Co (P63/mmc), in tension along [10-10], other stresses relaxed by DFT (PBEsol) (remark: past the first instability in PBEsol) -> distance between the Co-Co neighbours that the load stretches most (at 12.5% tensile strain) 2.675 Å, distance between the Co-Co neighbours that the load stretches most (at 15% tensile strain) 2.721 Å, distance between the Co-Co neighbours that the load stretches most (at 17.5% tensile strain) 2.769 Å, distance between the Co-Co neighbours that the load stretches most (at 20% tensile strain) 2.817 Å, distance between the Co-Co neighbours that the load stretches most (at 22.5% tensile strain) 2.865 Å, distance between the Co-Co neighbours that the load stretches most (at 25% tensile strain) 2.913 Å
CoAl (Pm-3m), in shear on (123) along [-1-11], other stresses relaxed by r2SCAN meta-GGA -> distance between the Co-Co neighbours that the load stretches most (at 0% shear strain) 2.820 Å, distance between the Co-Co neighbours that the load stretches most (at 1.4% shear strain) 2.841 Å, distance between the Co-Co neighbours that the load stretches most (at 3.5% shear strain) 2.875 Å, distance between the Co-Co neighbours that the load stretches most (at 7% shear strain) 2.935 Å, distance between the Co-Co neighbours that the load stretches most (at 10.5% shear strain) 2.998 Å, distance between the Co-Co neighbours that the load stretches most (at 14% shear strain) 3.063 Å